Crystal; System; Functional; d(Ta–O) for the bond to the leaving group [angstrom]; Imaginary frequency magnitude [cm-1]
fourth transition state for breaking the Ta-O bond of TaO(OH)2-OTaO(OH)2 by H3PO4 in water, with TaO(OH)2-OTaO(OH)2 as a cluster model of Ta2O5; "4 further explicit waters, etchant at 1 mol/L, a path on which the metal first binds the new group; at this point: Ta-O breaks"; B3LYP-D4/C-PCM; 3.139; 54